First-principles data

According to HSE06 with spin-orbit coupling, Ag2HgSnTe3S [Cm] has a HSE06+SOC band gap indirectness (E_dir − E_g) of 0.02 eV.